amorphous HfO2 surface with F at an areal density of 6.7 atoms/nm², surface Hf atom (bonded to 3 O and 3 F, and to P of the adsorbate; 2.7 Å below the adsorbate-free surface's top heavy atom) beside intact adsorbed PH3, adsorbed at a surface density of 0.84 × 10¹⁴ per cm² by r2SCAN ΔSCF on r2SCAN+rVV10 geometries (remark: its lab check passed, but had no case like this; one small patch, and a learned potential made the glass; the surface is metastable, as it has a lower form; its calibration, in a metal, may not carry over; a bond of the surface opens; less sure for a transition metal in a compound) → Hf 4f7/2 binding energy (referenced to the vacuum level of the adsorbate-free surface, calibrated to one measured line) 22.47 eV